Compound & Space group & Case & Method & Ground-state q$_{Bader}$(Zr) [e] \\
\hline
monoclinic ZrO2 & P21/c & interstitial Zr, charge 0, atom: Zr with 7 O at 2.05 to 2.29 Å, 4.5 Å from the defect & DFT-r2SCAN & 2.65 \\